Calculated properties

V_O near the interface of m-HfO₂ (001) over amorphous SiO₂, d = 0.8 Å from interface 2 into the monoclinic HfO₂ layer, site with 2 Hf nearest neighbours
functional: HISS
remark: one site in one model; shallow levels aren't counted
thermodynamically stable charge state at E_F = E_VBM of monoclinic HfO₂: 2 e
stable charge with the Fermi level at the CBM of monoclinic HfO₂: -1 e